Calculated properties

1. BaPdGeSi2 (I4mm, #107): r²SCAN (remark: metallic, and in good metals electrons carry most of the heat) electronic thermal conductivity from the Wiedemann–Franz law at room temperature 27 W/m-K, Pugh's ductility index (B/G) 1.74, longitudinal sound velocity 4.74 km s⁻¹, transverse sound velocity 2.70 km s⁻¹, average sound velocity 3.01 km s⁻¹, Debye temperature θ_D 326 K, minimum lattice thermal conductivity 0.75 W/m-K
2. Rb3RuCl7 (P4/mbm, #127): r2SCAN+rVV10 magnetic moment 0.00 Bohr magnetons per atom